When trigonal TaV3Ga2C2 in No. 156 is calculated with HSE06 hybrid DFT, the lowest optical phonon at the zone centre (negative if imaginary) is 89.48 cm⁻¹.

We ran r2SCAN-L on tetragonal YRh2NiB in No. 123 (uniaxial strain ∥ [100]: +1%) and found that its density of states within about 0.2 eV of the Fermi level is 0.069 states/eV per atom, its energy relative to the unstrained cell is 1.169 meV/atom and its uniaxial stress, positive in tension is 2.608 GPa.

We ran optB86b-vdW on VS in Pnma and found that its theoretical band gap is 0.00 eV.

When Al5N2P2As in R3m (-3% uniaxial strain along [1-100], other dimensions held) is calculated with HLE17, the theoretical band gap is 0.00 eV.

We ran DD-PBE0 on zinc-blende CdS in No. 216 (biaxial ε_∥ = -1%, (110) plane) and found that its theoretical smallest direct gap is 2.098 eV. In the lab, unstrained CdS (sphalerite, F-43m) shows a band gap of 2.42 eV (298 K).

When rhombohedral Na2SnTeO6 in No. 146 (uniaxial strain ∥ [0001]: -1%) is calculated with r2SCAN meta-GGA, the static dielectric constant is 7.3.

When orthorhombic ordered MgS0.25Se0.5Te0.25 in No. 25 is calculated with HSE06 hybrid DFT, the density is 3.183 g/cm³, the mean distance to the nearest neighbour is 2.571 Å, the lattice constant a is 4.260 Å, the lattice constant b is 4.262 Å, the lattice constant c is 11.92 Å and the mean distance from the Mg site to its 4 nearest neighbours is 2.603 Å.

When AlSCl in P3m1 (+1.5% uniaxial strain along [1-100], other dimensions held) is calculated with rVV10 (remark: without LO-TO splitting), the highest zone-center phonon frequency is 550 cm⁻¹.

When NbNiSn in F-43m is calculated with r2SCAN meta-GGA, the density of states within about 0.2 eV of the Fermi level is 1.148 states/eV per atom, the mean Fermi velocity is 2.412 10⁵ m/s, the Drude plasma energy (mean over directions) is 3.496 eV and the resistivity times mean free path, ρλ (mean over directions) is 11.02 10⁻¹⁶ Ω m².

We ran DSH on trigonal Mg2PbS3 in No. 164 and found that its theoretical band gap is 1.97 eV.

When TiRuCoGa in F-43m (at 2 GPa) is calculated with HSE06 hybrid DFT (remark: doubtful), the theoretical smallest direct gap is 0.459 eV.

When cubic Rh6Al2B in No. 225 is calculated with HSE06 hybrid DFT, the theoretical band gap is 0.00 eV.

We ran rVV10 on W2SeS2Te in Cm (+1% uniaxial strain along [001]) and found that its theoretical band gap is 0.39 eV.

When orthorhombic Nb3VC2N2 in No. 25 is calculated with DFT (PBEsol) (remark: without LO-TO splitting), the highest zone-center phonon frequency is 724 cm⁻¹.

When hexagonal CaYPt4Zn2 in No. 187 is calculated with DFT (PBEsol), the volume is 18.3 Å³ per atom.

When orthorhombic BaAl2Se2Te2 in No. 66 (uniaxial [100] strain of +2%, laterally clamped) is calculated with HSE06 hybrid DFT, the theoretical smallest direct gap is 3.362 eV.

We ran SevenNet-l3i5 (machine-learned potential) on Ta2Ni3Rh in R-3m and found that its bulk modulus is 222 GPa.

When hexagonal TaHfInC in No. 187 is calculated with DFT (PBEsol), the formation energy is -0.63 eV per atom.

We ran PET-OMat-S (machine-learned potential) on tetragonal Au2Ag3 in No. 139 (under an applied pressure of 3 GPa) and found that its lowest optical phonon at the zone centre (negative if imaginary) is 74.26 cm⁻¹.

When cubic VTlF3 in No. 221 is calculated with PBEsol+DMFT, the largest lasting moment of a d shell in the paramagnet is 2.961 μB and the largest instantaneous moment of a d shell is 2.998 μB.

We ran r2SCAN meta-GGA on tetragonal HfPtAg2 in No. 139 and found that its density is 14.14 g/cm³, its mean distance to the nearest neighbour is 2.799 Å, its lattice constant a is 3.959 Å, its lattice constant c is 8.828 Å and its mean distance from the Ag site to its 12 nearest neighbours is 2.910 Å.

When trigonal ZnS in No. 156 (shear strain of +3.6% between the [0001] and [1-100] directions) is calculated with r2SCAN meta-GGA, the theoretical band gap is 2.67 eV. Experimentally, unstrained ZnS (β, zincblende, F-43m) has a band gap of 3.84 eV.

We ran PET-OMAD-S (machine-learned potential) on monoclinic SrYScTe4 in No. 10 (biaxial ε_∥ = +1.6%, (001) plane) and found that its energy relative to the unstrained cell is 3.279 meV/atom and its mean in-plane stress, positive in tension is 0.933 GPa.

We ran r2SCAN+rVV10 on rhombohedral GeSb2S2Te2 in No. 160 (shear strain of +1.2% between the [11-20] and [0001] directions) (remark: without LO-TO splitting) and found that its highest zone-center phonon frequency is 249 cm⁻¹.